Computed values

Compound & Case & Theory & Remark & Net s spin on the atom (in its PAW sphere) [electrons] & Net p spin on the atom (in its PAW sphere) [electrons] & Net d spin on the atom (in its PAW sphere) [electrons] \\
\hline
InGaZnO$_4$ in a low-density amorphous state at 5.24 g/cm³ & In atom (neighbours O at 2.13, 2.15, 2.17, 2.18, 2.22 and 2.45 Å; nearest metal In at 3.22 Å; 4.48 Å from the defect) at an O vacancy (charge +1; the missing O was bonded to 2 In and 1 Zn; nearest metals In at 2.0 Å, In at 2.0 Å, Zn at 2.2 Å, Zn at 3.1 Å and Ga at 3.1 Å) & r2SCAN meta-GGA & a learned potential made the glass; this form is never the stable one in HSE06 & 0.003 & 0.001 & 0.001 \\